{"compound": "H-terminated Ge(110) (one H per surface Ge atom)", "system": "etch step (*Ge)(*GeH)2GeH + H(g) → (*GeH)2GeH2 + *Ge• (H• breaking the Ge-Ge back bond), cell area 1.36 nm²", "method": "r2SCAN+rVV10", "shift in the cell's outward dipole moment in the adsorbed-product state, referenced to the surface before the step [e Å]": -0.05}
{"compound": "SiCl2(ads) on TiSi2(111) (C54 phase, Si termination) with a precoverage of 8.8 Si/nm²", "system": "supercell area of 1.36 nm²", "method": "rev-vdW-DF2", "shortest silicon-silicon bond from adsorbate to surface [angstrom]": 2.31, "adsorbate Cl–Si bond length [angstrom]": 2.07}
{"compound": "otherwise Cl-terminated Si(001)-(2×1)", "system": "reaction SiH3Cl(g) → SiH2Cl* + H* (dissociative adsorption) at the two atoms of one dimer (bare Si and bare Si), cell area 2.36 nm²", "method": "r2SCAN+rVV10", "remark": "this method missed its lab check on barriers", "ΔE‡ relative to the adsorbed reactants [eV]": 0.14, "energy of the activated complex with the isolated reactants taken as zero [eV]": -0.52, "reverse barrier [eV]": 1.95}
{"compound": "tungsten carbide (WC)", "space_group": "P-6m2, hexagonal", "system": "sulfur atoms randomly occupying carbon lattice sites, 11.8 defects per 100 lattice sites, i.e. 24% of the C sublattice, static lattice, directionally averaged", "method": "r2SCAN + Kubo-Greenwood on PBEsol geometries", "remark": "not checked against measurements", "electrical resistivity in the T → 0 limit [micro-ohm cm]": 82.2, "residual electrical resistivity normalized by defect concentration [μΩ cm per % of sites]": 7.0}
{"compound": "rutile TiO2 with 1 La for Ti and 1 P for Ti in 8 formula units", "system": "lowest arrangement found, stress-free, space group P1, the ideal rutile cell's axes a ≤ b, single domain at 0 K and fixed strain", "method": "DFT (LDA)", "remark": "the same calculation in r2SCAN+rVV10 missed its lab check; the rutile cell is partly reconstructed; undoped rutile TiO2 comes out much too soft", "mean static relative permittivity": 23.1, "total (electronic + ionic) dielectric constant along a": 20.3, "static ε_r along b": 23.0, "static permittivity parallel to the c axis": 26.1}
{"compound": "gaseous MoBr3⁺", "system": "triplet, cation of: molybdenum tribromide", "method": "PBE0-D3(BJ)//ωB97X-D3(BJ)", "remark": "the singlet is spin-contaminated, so the true gap may differ much", "electronic energy difference (singlet minus triplet) [eV]": 0.28}
{"compound": "wurtzite GaN with Ca on 16.7% of the cation sites and Si on 16.7% of the cation sites", "system": "(0001) film at -2% biaxial strain, one quasi-random Ga32Ca8Si8N48 cell", "method": "DFT (LDA)", "remark": "the same calculation in r2SCAN+rVV10 missed its lab check", "in-plane optical dielectric constant (perpendicular to c)": 5.59, "out-of-plane optical dielectric constant (parallel to c)": 5.82}
{"compound": "amorphous SiOCN network in which 11% of the atoms are hydrogen (simulation cell Si40O40N18C10H14)", "system": "one Ne atom, at the diffusion bottleneck of one supercell, ring containing 8 Si, 1 C, 2 N and 5 O, centred 2.13 Å from the nearest atom of the undistorted network, closest approach Ne···H 2.23 Å", "method": "rev-vdW-DF2 on r2SCAN+rVV10 geometries", "remark": "not checked against measurements; the glass is a bond-switching model", "permeation barrier (highest point on the lowest-barrier path through the glass, relative to the free gas) [eV]": 0.11, "diffusion barrier (highest point on the lowest-barrier path through the glass, relative to the lowest-energy site) [eV]": 0.22}